Calculated properties

According to PBEsol, a (100)-oriented ScCuOS surface in P4/nmm (film thickness 12.6 Å) has a mean distance to the closest neighbouring atom of 2.109 Å, a film thickness t from the outermost nuclear positions of 11.28 Å and a min. internuclear distance of 1.950 Å.
At the PBEsol level, a neutral Rh vacancy (5-fold site) in MgLa2Rh3Ge4 in P-4m2 (30-atom cell, from the pure elements) shows an E_f of 1.7 eV.
At the PET-OMat-S (machine-learned potential) level, Au substituting for Mo (site 2 of 2) in MoN in P63/mmc (1 in 16) shows a substitution energy of 5.3 eV.
According to HSE06, the Sn_Si defect in NiSi in Pmmn (site fraction 1/16) (remark: doubtful: the cells may differ in a second way, such as a distortion that only some of them made, so their differences needn't come from the stated change) has an electronic density of states near the Fermi level (within about 0.4 eV) of 0.228 states/eV per atom.
At the AM05 level, Cd₃MgZn₂Se₅Te in Cm (remark: doubtful: it includes the strain energy of another functional's geometry) shows a formation energy referenced to the Cm phases of Cd₃Zn₃Se₅Te and Cd₃Mg₃Se₅Te of -8.061 meV/atom.
According to PBEsol, La₃Al₃Ga₂SnO₁₄ in P321 (remark: doubtful) has a directional harmonic mean hole mass ⟨1/m_h*⟩⁻¹ of 3.114 m_0.
According to r2SCAN, the Na_Ga defect in zincblende GaP in F4̄3m (x_Na = 12.5%) has a mean dopant-site bond length (CN = 4) of 2.778 Å and a change in average atomic volume of 1.056 %.
According to PBEsol+D3(BJ), Ge substituting for As in Cs2SrCdAs2 in P-4m2 (1 in 16) (remark: doubtful: it includes the strain energy of another functional's geometry) has a substitution energy of 1.8 eV.
According to HSE06, a film with its surfaces parallel to the (010) planes of YPt₂In (about 9 Å thick, orientation given in the ordered crystal's axes, with aluminum in place of the outermost indium) has a calculated band gap E_g of 0.0 eV.
According to rev-vdW-DF2, Ge2SeTe in Pmc21 has an enthalpy of formation of -0.1 eV/atom.
At the r2SCAN level, a (112̄0)-oriented GePbC surface in P3̄m1 (film thickness 7.7 Å) (remark: doubtful) shows an electronic density of states near the Fermi level (within about 0.2 eV) of 0.469 states/eV per atom.
At the r2SCAN level, ZrTi₃N in Pm3̄m shows a lattice parameter a of 4.240 Å.